Relaxed structures from a DFT study of the etch step (*Ge)2(*GeH)GeI + I(g) → (*Ge)(*GeH)GeI2 + *Ge• (I• breaking the Ge-Ge back bond) on Ge(100)-(2×1), with one H on each dimer atom

They can include metastable forms and reference structures, such as a clean host or a free molecule. Learned potentials proposed many of the starting structures, and made any amorphous part.

A slab (Ge56H23I2, net moment 1 μB), relaxed in r2SCAN+rVV10 with the first 32 atoms held:
81
Lattice="11.3135 0 0 0 11.3135 0 0 0 25" pbc="T T F"
H 3.677 0.849 6.007
H 9.331 0.846 6
H 4.808 1.98 6.007
H 10.467 1.982 6
H 0.846 3.674 6
H 6.505 3.677 6.007
H 1.982 4.811 6
H 7.637 4.808 6.007
H 3.674 6.503 6
H 9.334 6.505 6.007
H 4.811 7.639 6
H 10.465 7.637 6.007
H 0.849 9.334 6.007
H 6.503 9.331 6
H 1.98 10.465 6.007
H 7.639 10.467 6
Ge 2.828 0 6.937
Ge 8.485 0 6.937
Ge 0 2.828 6.937
Ge 5.657 2.828 6.937
Ge 2.828 5.657 6.937
Ge 8.485 5.657 6.937
Ge 0 8.485 6.937
Ge 5.657 8.485 6.937
Ge 1.414 1.414 8.352
Ge 7.071 1.414 8.352
Ge 4.243 4.243 8.352
Ge 9.899 4.243 8.352
Ge 1.414 7.071 8.352
Ge 7.071 7.071 8.352
Ge 4.243 9.899 8.352
Ge 9.899 9.899 8.352
Ge 11.289 0.022 9.759
Ge 8.507 2.804 9.759
Ge 2.81 2.85 9.759
Ge 0.024 5.634 9.755
Ge 5.634 5.677 9.759
Ge 2.849 8.462 9.757
Ge 8.462 8.51 9.757
Ge 5.679 11.295 9.757
Ge 4.244 1.414 11.089
Ge 7.068 4.237 11.086
Ge 9.905 7.077 11.075
Ge 1.414 9.898 11.082
Ge 1.414 4.241 11.25
Ge 9.895 1.412 11.258
Ge 4.241 7.069 11.253
Ge 7.072 9.906 11.252
Ge 8.496 5.653 12.43
Ge 0.002 8.485 12.446
Ge 2.827 11.31 12.443
Ge 5.664 2.82 12.463
Ge 8.482 -0.001 12.726
Ge 0.005 2.824 12.707
Ge 2.819 5.662 12.714
Ge 5.645 8.5 12.704
Ge 1.499 1.329 13.996
Ge 6.983 1.485 14.039
Ge 4.285 4.136 14.006
Ge 9.828 4.329 13.991
Ge 7.176 7.026 13.969
Ge 1.33 7.158 14.01
Ge 9.986 9.816 14.006
Ge 4.158 9.99 14.008
Ge 6.223 5.106 15.153
Ge 5.113 0.523 15.301
Ge 3.34 2.282 15.297
Ge 8.002 3.338 15.275
Ge 10.785 6.183 15.267
Ge 9.027 7.953 15.27
Ge 2.3 9.018 15.268
Ge 0.534 10.784 15.263
H 5.482 0.096 16.727
H 2.907 2.683 16.708
H 8.374 3.043 16.73
H 11.157 5.798 16.707
H 8.62 8.327 16.703
H 2.678 8.64 16.708
H 0.154 11.168 16.702
I 5.594 5.923 17.541
I 5.642 2.866 18.611

A slab (Ge56H23I2, net moment 1 μB), relaxed in r2SCAN+rVV10 with the first 32 atoms held:
81
Lattice="11.3135 0 0 0 11.3135 0 0 0 25" pbc="T T F"
H 3.677 0.848 6.007
H 9.331 0.846 6
H 4.808 1.98 6.007
H 10.467 1.982 6
H 0.846 3.674 6
H 6.505 3.677 6.007
H 1.982 4.811 6
H 7.637 4.808 6.007
H 3.674 6.503 6
H 9.334 6.505 6.007
H 4.811 7.639 6
H 10.465 7.637 6.007
H 0.848 9.334 6.007
H 6.503 9.331 6
H 1.98 10.465 6.007
H 7.639 10.467 6
Ge 2.828 0 6.937
Ge 8.485 0 6.937
Ge 0 2.828 6.937
Ge 5.657 2.828 6.937
Ge 2.828 5.657 6.937
Ge 8.485 5.657 6.937
Ge 0 8.485 6.937
Ge 5.657 8.485 6.937
Ge 1.414 1.414 8.352
Ge 7.071 1.414 8.352
Ge 4.243 4.243 8.352
Ge 9.899 4.243 8.352
Ge 1.414 7.071 8.352
Ge 7.071 7.071 8.352
Ge 4.243 9.899 8.352
Ge 9.899 9.899 8.352
Ge 11.293 0.025 9.757
Ge 8.511 2.813 9.754
Ge 2.8 2.856 9.761
Ge 0.013 5.639 9.761
Ge 5.636 5.68 9.762
Ge 2.86 8.459 9.754
Ge 8.464 8.496 9.761
Ge 5.68 11.288 9.76
Ge 4.235 1.416 11.079
Ge 7.087 4.255 11.085
Ge 9.891 7.063 11.106
Ge 1.421 9.896 11.067
Ge 9.9 1.427 11.248
Ge 1.408 4.252 11.258
Ge 4.238 7.061 11.261
Ge 7.061 9.876 11.251
Ge 5.686 2.827 12.426
Ge 0.023 8.478 12.431
Ge 2.828 11.309 12.438
Ge 8.472 5.655 12.498
Ge 11.305 2.845 12.726
Ge 2.829 5.659 12.734
Ge 5.637 8.474 12.739
Ge 8.49 11.298 12.67
Ge 10.004 9.839 13.943
Ge 1.505 1.346 13.98
Ge 6.969 1.443 13.956
Ge 4.344 4.143 13.989
Ge 1.327 7.152 14.021
Ge 4.133 9.97 14.014
Ge 9.809 4.333 14.069
Ge 7.179 7.035 14.06
Ge 0.514 10.816 15.233
Ge 5.117 0.51 15.252
Ge 3.376 2.288 15.255
Ge 7.986 3.197 15.287
Ge 10.781 6.22 15.313
Ge 9.062 8.032 15.269
Ge 2.255 9.042 15.274
Ge 6.423 5.222 15.589
H 5.536 0.144 16.684
H 2.974 2.648 16.69
H 8.385 2.709 16.684
H 11.205 5.87 16.744
H 8.703 8.532 16.669
H 2.598 8.728 16.735
H 0.097 11.197 16.662
I 4.157 5.964 16.773
I 7.825 5.692 17.849
